Simulation summary

We ran r²SCAN on Sb substituting for Si at the metastable form of the coincidence interface of Si-terminated NiSi2(111) with N-terminated TiN(111) (substituting on the most open Si site, one solute atom per 0.88 nm², matched at 7:12 surface cells, rotated by 10.9°, TiN strained by -2.8% and -2.8%) (remark: not checked against measurements; an idealized interface, with no sites tried inside the TiN; the clean interface may be only metastable) and found that its segregation energy from a substitutional site in bulk NiSi2 (negative if bound) is -1.10 eV.